First-principles data

| compound | space group | method | theoretical density [g/cm³] |
|---|---|---|---|
| BaSm2PdO5 | Pnma | r²SCAN | 7.62 |